Formula & Symmetry & System & Functional & Remark & Formation energy [eV/atom] \\
\hline
PVS₄ & #12 & 2D sheet, 1 layer & HSE06+D3(BJ) & doubtful: it includes the strain energy of another functional's geometry & -0.65 \\
PdAu₃In₂ & #12 & - & r2SCAN & doubtful: it includes the strain energy of another functional's geometry & -0.21 \\